crystal & symmetry & theory & result \\
\hline
tetragonal Pt2 Rh1 Ta1 & I4/mmm, no. 139 & r2SCAN & theoretical Eg 0.0 eV \\
RuOBr2 & Immm & r2SCAN+rVV10 & volume per atom 21 Å^3/atom \\
tetragonal Ba2 F2 Se1 & I4/mmm, no. 139 & r2SCAN+rVV10 & EFG Vzz (Ba) 3.90 ×10²¹ V/m²; ηQ(Ba) 0.00; absolute value of eQV_zz/h at the barium nucleus 22.2 MHz; highest nuclear quadrupole resonance frequency of barium 11.1 MHz; EFG Vzz (Se) 1.26 ×10²¹ V/m²; ηQ(Se) 0.00 \\
tetragonal Ba1 Sr1 Zn1 & P4/nmm, no. 129 & r2SCAN+rVV10 & absolute value of eQV_zz/h at the strontium nucleus 7.30 MHz; highest nuclear quadrupole resonance frequency of strontium 1.22 MHz; EFG Vzz (Zn) 0.61 ×10²¹ V/m²; ηQ(Zn) 0.00; absolute value of eQV_zz/h at the zinc nucleus 1.80 MHz; highest nuclear quadrupole resonance frequency of zinc 0.540 MHz \\